Computed values

clean (111) surface of rhodium, Si atom (in C3H9Si; bonded to 3 C, and to Rh of the surface) of the adsorbed product of the step SiMe3(NMe2) → SiMe3* + NMe2*, adsorbate coverage of 1.01 per nm²
functional: RPBE ΔSCF on r2SCAN+rVV10 geometries
remark: its lab check passed, but had no case like this; the product may have lower forms
binding energy of the Si 2p3/2 photoemission line (zero at the Fermi level, calibrated using one measured line): 99.10 eV

Ga-Zn-O in the amorphous phase (Ga:Zn at. ratio 1:1), O atom (bonded to 2 Ga and 1 Zn; 3.20 Å from the defect) at an O vacancy (charge 0; the missing O was bonded to 2 Ga and 1 Zn; nearest metals Ga at 1.6 Å, Zn at 1.7 Å, Ga at 2.8 Å, Zn at 3.0 Å and Ga at 3.2 Å)
functional: r2SCAN
remark: not checked against measurements; a learned potential made the glass; with the core hole its sign may differ
initial-state ΔBE(O 1s) vs. the O mean in the defect-free film: 0.38 eV
initial-state contribution to the O 1s binding energy shift, referenced to the same atom with no defect present: 0.21 eV

unsupported (-111) nanosheet comprising 6 cationic layers of m-Hf0.5Zr0.5O2 (P21/c), alternating Hf and Zr layers, bare, 2 Sc and 1 V_O per 44 Å² cell with Sc substituted for Hf, dopants in the second cation layer
functional: one-shot HSE06 on r2SCAN+rVV10 orbitals and geometries
remark: not checked against measurements; includes a move of the O vacancy to the surface
solution energy of scandium for host + bixbyite Sc2O3 → Sc-doped host + monoclinic HfO2: 0.426 eV per Sc

a shorted capacitor of wurtzite Al0.67Sc0.33N (0001) between Ti-ended TiN(111) electrodes, 8 cation planes thick, ordered alloy with zigzag chains of the rarer cation, rock-salt TiN strained to fit the film, abrupt single-domain model, with Sc in place of all the outermost cations at its top interface, polarized away from the top interface, planes counted from the interface that the polarization points away from
functional: r2SCAN+rVV10
remark: not checked against measurements; the electrode is strained by up to 5.6%
DOS at the Fermi level in cation layer 7: 0.0057 per eV per cation
DOS at the Fermi level in cation layer 8: 0.019 per eV per cation

In-Zn-O in the amorphous phase (In:Zn at. ratio 1:1), In atom (bonded to 5 O; 3.19 Å from the defect) at interstitial H (charge -1; as a hydroxyl; nearest metals In at 2.2 Å, Zn at 2.3 Å, Zn at 2.3 Å, Zn at 2.5 Å and Zn at 2.8 Å)
functional: HSE06 on r2SCAN geometries
remark: such values missed their lab check, which had only other elements; a learned potential made the glass; it may ionize in a larger cell; metals trap two of the electrons, and in HSE06 such forms are almost never as stable as charge +1
¹¹⁵In nuclear quadrupole coupling constant (C_Q): -207 MHz

gaseous IrBr(CO)2, name: bromodicarbonyliridium
functional: binary-encounter-Bethe (BEB) theory on G0W0 levels//ωB97X-D3(BJ)
remark: not checked against measurements
electron-impact total ionization cross section (TICS) at 70 eV: 16.0 Å²
electron-impact total ionization cross section (TICS) at 100 eV: 15.7 Å²
electron-impact total ionization cross section (TICS) at 200 eV: 12.7 Å²
electron-impact total ionization cross section (TICS) at 500 eV: 7.63 Å²
electron-impact total ionization cross section (TICS) at 1000 eV: 4.67 Å²

single Si atom on pristine α-Al2O3(0001)
functional: PBEsol
remark: the same calculation in r2SCAN+rVV10 missed its lab check on barriers
hopping barrier along the easiest diffusion direction: 0.579 eV

alpha-quartz SiO2 (P3221), F on O's site next to Mg on Si's site, in its lowest form at each charge
functional: HSEsol
remark: the supercell may bias an open shell's anisotropy; not checked against measurements
P_min (q = 0), lowest principal value of the elastic dipole tensor Pij (P > 0 for expansion): -0.3 eV
intermediate eigenvalue of the elastic dipole tensor in charge state 0 (positive for lattice expansion): 1.9 eV
P1 in the 0 charge state (elastic dipole principal values ordered P1 ≥ P2 ≥ P3, positive for dilatation of the crystal): 8.4 eV